Computed values

Task: estimate the r²SCAN on PBEsol geometries result for randomly distributed substitutional I on Ru sites in hexagonal Ru [#194] (c = 6.2/100 per lattice site).
Answer: approximate relative contribution of ruthenium to the PDOS at E_F 98 % and approximate relative contribution of iodine to the PDOS at E_F 2 %